r2SCAN predicts that a sheet of Mg2IBr3 has a mean distance to the nearest neighbour of 2.660 Å, a height between the outermost atoms of 3.772 Å, a lattice constant a of 3.979 Å, a lattice constant b of 6.726 Å and a mean distance from the I site to its 4 nearest neighbours of 3.002 Å.

PBE+D3(BJ) gives SnSeTe in P3m1 a density of 6.586 g/cm³, a mean distance to the nearest neighbour of 2.869 Å, a lattice constant a of 4.064 Å, a lattice constant c of 5.734 Å and a mean distance from the Sn site to its 6 nearest neighbours of 2.889 Å.

r2SCAN predicts that CoNi3Ge2Si2 in Pm has a density of states within about 0.2 eV of the Fermi level of 0.284 states/eV per atom.

MACE-MPA-0 (machine-learned potential) gives Nb<sub>2</sub>LiKO<sub>6</sub> in R3 (remark: without LO-TO splitting) a top optical phonon of 748 cm-1.

PBE gives YScSb4 in Amm2 a longest distance from Sc to its first shell of neighbours of 3.192 Å.

HSE06 predicts that GeO2 in P63/mmc has a calculated band gap of 4.49 eV. Experiment gives GeO2 (rutile, P42/mnm) an optical gap of 5.35 eV (direct-allowed transition).

r2SCAN predicts that ZnSiN2 in R3m (at 10 GPa) has a volume of 10.0 Å³/atom.

optB88-vdW predicts that Cu2STe in Cm has a volume of 21.5 Å³/atom.